DFT results

SevenNet-0 (machine-learned potential) gives Ni3Au2Ag3Sn4 (space group P2/m) a bulk modulus B of 81 GPa.
SevenNet-l3i5 (machine-learned potential) predicts that ZnSi2O5 (space group Cmcm) has a bulk modulus B of 168 GPa.
LDA gives cubic germanium monosulfide (space group #225) a bulk modulus B of 76 GPa. Measurements on GeS (alpha-SnS type, Pnma) find a bulk modulus of 40.7 GPa.
rigid-ion Morse (force field) predicts that MgCoO2 (space group #156) (remark: not the ground state) has a bulk modulus B of 117 GPa.
PET-MAD-S 1.6 (machine-learned potential) predicts that B2 AlRu (space group #221) has a bulk modulus B of 200 GPa. Experimentally, AlRu (Pm-3m) has a bulk modulus of 208 GPa.
MACE-MPA-0 (machine-learned potential) predicts that Sc3Ta3Al2N2 (space group Amm2) has a bulk modulus B of 113 GPa.
PET-MAD-S 1.6 (machine-learned potential) predicts that In5GaP6 (space group #8) has a bulk modulus B of 66 GPa.
MACE-MPA-0 (machine-learned potential) gives WNb (space group Cmmm) a bulk modulus B of 280 GPa.